Computed values

Q: What does r2SCAN meta-GGA give for orthorhombic BCr6 (space group Cmcm, orthorhombic)?
A: The volume is 11.5 Å³ per atom.

Task: estimate the LAK result for NaCaP (space group P-62m).
Answer: density 2.32 g/cm³ and energy above competing phases 48 meV/atom

Q: What does r2SCAN+U give for CuFeNbO6 (space group Pmmm)?
A: The density is 4.26 g/cm³, the energy above competing phases is 214 meV/atom and the states at Fermi level is 0.36 per eV per atom.

Q: What does r2SCAN+U+rVV10 give for monoclinic Fe8H6O15 (space group C2, monoclinic)?
A: The formation energy is -1.48 eV per atom.

Q: What does r2SCAN meta-GGA give for tetragonal Al2BeP4Si (space group I-4, tetragonal)?
A: The net magnetic moment is 0.00 μB per atom.

Q: What does r2SCAN meta-GGA give for monoclinic AgBa2O8P2 (space group C2/m, monoclinic)?
A: The formation energy is -2.59 eV per atom.

Q: What does r2SCAN meta-GGA give for Li7NiPd12B4 (space group R3)?
A: The volume is 12.9 Å³ per atom.

Q: What does r2SCAN meta-GGA give for monoclinic Cl4Cu2FK (space group P2_1/c, monoclinic)?
A: The largest atomic moment is 0.63 μB, the magnetisation is 0.00 T and the lead of parallel spins over the best other order is -4 meV per magnetic atom.